1. intermetallic Ti2TaRuAl4 (Pmm2), neutral Ti_Ta, cell size N_atoms = 32: r2SCAN mean outward shift of the defect site's first shell of neighbours -0.010 Å, largest shift of a host atom 0.029 Å
2. Ti2Mo (I4/mmm), (001) surface, 4.7 Å film: HSE06 density of states within about 0.2 eV of the Fermi level 1.015 states/eV per atom
3. W4MoGe5Si5 (Cm), neutral W_Si (site 4 of 5), cell size N_atoms = 30: PBEsol density of states within about 0.4 eV of the Fermi level 0.304 states/eV per atom
4. intermetallic RhPd6Ni (P4/mmm), Cu_Rh, substitution level 1/4: MACE-MPA-0 (machine-learned potential) substitution energy -0.56 eV
5. intermetallic La3RhIn4 (Im-3m): HSE06 density of states within about 0.4 eV of the Fermi level 0.853 states/eV per atom
6. MgLa2IrO6 (magnesium lanthanum iridium oxide), thin film exposing the (010) face, thickness t ≈ 8 Å: r2SCAN net moment 0.10 μB per atom
7. (10-11) intermetallic Ta5Nb2Co6 surface (R-3m), t_film = 8.4 Å: r2SCAN+rVV10 (remark: doubtful: it includes the strain energy of another functional's geometry) surface energy 3.49 J/m²
8. CaPbSn2O6 (P4/mmm): r2SCAN volume 13.3 Å³ per atom
9. RuCoCu (P-3m1), (10-10) surface, 6.7 Å film: SevenNet-0 (machine-learned potential) surface energy 2.30 J/m²
10. intermetallic Pt5Cu7 (C2/m), neutral V_Pt (site 2 of 3), 36-site supercell, μ_Pt at the Pt-rich limit: r2SCAN defect formation energy 1.53 eV
11. intermetallic Ni7Al (Fm-3m), neutral V_Ni (next to 12 Ni), cell size N_atoms = 32: PBEsol+DMFT largest lasting moment of a d shell in the paramagnet 0.276 μB, largest instantaneous moment of a d shell 1.054 μB
12. intermetallic Ca3Mg2Ag (C2/m), neutral H_i, cell size N_atoms = 36: r2SCAN density of states within about 0.4 eV of the Fermi level 0.696 states/eV per atom
13. intermetallic CsLiTlBi (R3m): optB88-vdW (remark: doubtful: it includes the strain energy of another functional's geometry) energy of formation -0.38 eV per atom
14. intermetallic Ir4Ni (R-3m): PET-OMat-S (machine-learned potential) bulk modulus 302 GPa
15. intermetallic Mg4RhCu3 (P4/mmm), Au_Rh, substitution level 1/4: LDA (remark: doubtful: it includes the strain energy of another functional's geometry) substitution energy -0.23 eV
16. (10-11) intermetallic Mg3ZnAl3 surface (P63/m), t_film = 7.7 Å: PBEsol calculated band gap 0.00 eV